Simulation summary

crystal  space group  theory  remark  result
FeZrF₇  P2₁  r2SCAN+U+rVV10  -  maximum local moment m_max 4.08 μ_B; magnetization 0.00 T; energy advantage of parallel spin alignment over the best alternative arrangement -1 meV per magnetic atom
Pa₂CrSi₂  C2/c  r2SCAN  -  magnetization M 0.00 μ_B/atom
KLi₂BaNb₂As₄  P-4m2  r2SCAN  the magnetic order is undecided  magnetization M 0.22 μ_B/atom
Li₅Co₅Fe₂Al₂O₁₄  P2/m  r2SCAN+U  -  bulk modulus K 158 GPa